Computed values

Task: estimate the rev-vdW-DF2 result for gaseous W(C5H4tBu)2O (from the crystal with space group C2/c, 2 formula units per primitive cell, hypothetical packing copied from the Mo analogue).
Answer: permanent electric dipole moment (μ) 2.79 D, mean distance between bonded tungsten and oxygen atoms 1.751 Å and mean distance between bonded tungsten and carbon atoms 2.381 Å

Q: What does ωB97X-D3(BJ) give for gaseous H2O (name: water)?
A: The zero point energy (ZPE) is 0.584 eV.